Computed values

Calculations on Pb3SnS4 (space group C2/m, monoclinic) ((001) plane strained biaxially by +0.75%) with DFT (r2SCAN) yield a volume of 26 Å³/atom.
Calculations on Sn2S3Se (space group C2/m) with r2SCAN+D3(BJ) yield a density of 4.721 g/cm³, a mean distance to the nearest neighbour of 2.581 Å, a lattice constant a of 16.15 Å, a lattice constant b of 3.703 Å, a lattice constant c of 12.45 Å and a β of the conventional cell of 128.8 °.